Calculated properties

When the (01-12) rhombohedral manganese iron silicide Mn3FeSi4 surface (R3) (top layer Si, then MnSi and Mn and, on the other side, top layer Si, then MnSi and Fe) is calculated with r2SCAN meta-GGA, the average surface energy of the two slab faces is 1.86 J m⁻² and the mean tensile surface stress τ (in-plane average) is 1.3 N/m.

When the (112) surface of MnCrO4 (Cmcm) (ending in O over O, from the bulk band edges) is calculated with HSE06 hybrid DFT, the E_vac − E_CBM is 5.63 eV.

We ran r2SCAN meta-GGA on a (110) slab of zircon-type dysprosium chromate(V) (top layer 2 O, then DyCr) and found that its γ_surf is 0.83 J m⁻².

When Mg(Cu) in trigonal BaCu2GeSe4 (P3_121) (under the most favorable growth conditions for the defect) is calculated with r²SCAN+rVV10 with HSE06 band edges (remark: further charges may be stable), the ΔHf (EF = E_VBM + Eg/2) is 0.84 eV.

When F(O) in monoclinic Li6Ho(BO3)3 (P2_1/c) (lattice site 4e (0.41, 0.55, 0.32), growth environment where the defect forms most readily) is calculated with r²SCAN with HSE06 band edges, the ΔHf (EF = E_VBM + Eg/2) is 1.05 eV.

We ran HSE06 hybrid DFT on the (101) tetragonal copper indium gallium telluride Cu2InGaTe4 surface (I-4) (top layer Te, then In, from the bulk band edges) and found that its E_vac − E_CBM is 3.93 eV.

When the In–vacancy pair moving on the Ga sublattice in β-gallium sesquioxide (triply negative) is calculated with r2SCAN meta-GGA (remark: The r2SCAN search in the smaller supercell gave a path whose top lies 0.4 eV above this path's highest saddle in that same cell; this method missed its lab check), the [0 1 0] migration barrier is 1.83 eV.

We ran DD-RSH-CAM on Se(Bi) in monoclinic BiSb3Se6 (P2_1/m) (remark: further charges may be stable) and found that its ε(+/-) − Ev is 0.03 eV and its Ec − ε(+/-) is 0.73 eV.